DFT results

Compound, Space group, Theory, Result
Ni₄Sn₃Sb, #12, PBEsol, "near-Fermi-level density of states (DOS, window half-width ≈ 0.4 eV) 0.473 states/eV per atom; ΔE relative to the Pmm2 configuration 0.950 meV per atom"
Ba₃Nb₂TiO₉, #164, HSE06, "near-Fermi-level density of states (DOS, window half-width ≈ 0.4 eV) 0.207 states/eV per atom"